Computed values

Task: estimate the RPBE result for a single iridium adatom at the B-type step edge, with its triangular microfacet, on gold (111) (remark: the same calculation in r2SCAN+rVV10 missed its lab check on barriers; the adatom is metastable, as it's lower once it enters or rearranges the surface; functionals disagree on its spin).
Answer: hopping barrier on the upper terrace 0.205 eV